[r2SCAN] CuAu5Ga4 in C2/m: ⟨V_Bader⟩(Cu) = 14.1 Å3, ⟨V_Bader⟩(Au) = 21.2 Å3, ⟨V_Bader⟩(Ga) = 14.3 Å3